Simulation summary

An O atom (in C3H9O4Si; bonded to O and Si) of the adsorbed product of the step O-SiHMe(OEt)* + O3 → O-SiH(OEt)(OOOMe)* (earlier: SiHMe(OEt)2 binds at O-H and loses OEt as EtOH) on OH-terminated α-cristobalite SiO$_2$(101) bearing 4.9 single Si–OH groups per square nanometer (surface coverage 0.61 nm⁻²) was studied in r²SCAN+rVV10 (remark: the product may have lower forms), where its bond length O-O equals 1.49 Å, its bond length O-Si equals 1.66 Å and its height above the adsorbate-free surface's top heavy atom equals 2.1 Å.